Computed values

| Compound | Symmetry | Case | Functional | Result |
|---|---|---|---|---|
| CuAuAgIn | I-4m2 | keeping the PdAuAgIn lattice | r2SCAN | N(E) within ~0.2 eV of E$_{F}$ 0.276 states/eV per atom; average Fermi velocity 13.29 10⁵ m/s |
| SnGeSi | C2/m | -2.4% biaxial (100) strain at constant perpendicular cell length | PBEsol | N(E) within ~0.2 eV of E$_{F}$ 0.049 states/eV per atom; ΔE vs. the undeformed cell 14.94 meV/atom; mean biaxial stress (tension positive) -4.138 GPa |
| Cr$_{3}$SnGe$_{2}$ | P6/mmm | - | rSCAN | N(E) within ~0.2 eV of E$_{F}$ 0.812 states/eV per atom |
| MgAg$_{2}$Al$_{2}$ | C2/m | +3.6% biaxial strain parallel to (001) | PBEsol | N(E) within ~0.2 eV of E$_{F}$ 0.236 states/eV per atom; mean biaxial stress (tension positive) 3.529 GPa |
| MgZr$_{3}$N | Pmmm | uniaxial [100] strain of -2.4% | r2SCAN | N(E) within ~0.2 eV of E$_{F}$ 0.572 states/eV per atom; ΔE vs. the undeformed cell 7.227 meV/atom; σ (uniaxial, tension positive) -4.832 GPa |
| ZnCuSi | F-43m | - | r2SCAN+D3(BJ) | N(E) within ~0.2 eV of E$_{F}$ 0.287 states/eV per atom; average Fermi velocity 10.95 10⁵ m/s |
| BaRhSiO6 | P312 | - | PBEsol | N(E) within ~0.2 eV of E$_{F}$ 0.632 states/eV per atom; spin polarisation in the vicinity of the Fermi level 14.13 %; maximum atom-resolved spin moment 0.500 Bohr magnetons |
| Ni$_{2}$AuAg$_{3}$ | P4/mmm | - | rSCAN | N(E) within ~0.2 eV of E$_{F}$ 0.829 states/eV per atom; spin polarisation in the vicinity of the Fermi level -59.03 %; maximum atom-resolved spin moment 0.355 Bohr magnetons |